[rev-vdW-DF2] Nb₂SnC MAX phase: a-axis lattice constant = 3.258 angstrom, unit-cell parameter c = 13.789 angstrom; vs experimental value: a = 3.24, c = 13.8 Å (MAX phase)